Simulation summary

PET-MAD-S 1.6 (machine-learned potential) gives Al2Ga3As4Sb (space group R3m, #160) ((0001) biaxial strain, ε = -1.6%) a strain-induced change in total energy of 5.544 meV per atom and a direction-averaged in-plane stress σ_ip (positive for tension) of -2.348 GPa.